Simulation summary

amorphous form of InGaZnO4, Zn atom (bonded to 4 O; 3.64 Å from the defect) at an O vacancy holding two H (charge 0; as two H on metals; the missing O was bonded to 2 In, 1 Ga and 1 Zn; nearest metals Ga at 2.1 Å, In at 2.2 Å, Zn at 2.3 Å, In at 2.5 Å and Zn at 3.2 Å) by r²SCAN (remark: not checked against measurements; a learned potential made the glass; with the core hole its sign may differ) → initial-state Zn 1s binding-energy shift (relative to its element's mean in the defect-free film) 0.46 eV, initial-state Zn 1s binding-energy shift (relative to the same atom without the defect) 0.09 eV